Calculated properties

1. In3GaSe4 [P3m1], +1% (11-20) biaxial strain: PBE+D3 calculated lowest direct bandgap 0.335 eV
2. CuAu-I ordered GaInAs2 [P-4m2], external pressure of 1.5 GPa: r²SCAN+rVV10 (remark: without LO-TO splitting) highest optical phonon frequency at Γ 253 cm^-1
3. titanium orthosilicate [Pnc2]: GGA-PBE lattice parameter a 4.760 angstrom, lattice parameter b 4.405 angstrom, length of lattice vector c 5.224 angstrom, density ρ 4.243 g/cm³, average nearest-neighbor distance 1.792 angstrom, minimum first-shell coordination distance d_min of Si 1.738 angstrom
4. zinc(II) oxide [P6_3/mmc]: vdW-DF-C09 (remark: doubtful: it relaxed to a cell whose proportions differ from the given one's by over 8%) energy difference ΔE with respect to the zincblende phase 356.7 meV/atom